First-principles data

MS0 gives CaZrPI [R3m] (on the lattice of SrZrPI) a theoretical band gap of 0.00 eV.
r2SCAN+D3(BJ) gives ordered ZrS0.5Se1.5 [#8] a formation energy of -1.31 eV/atom.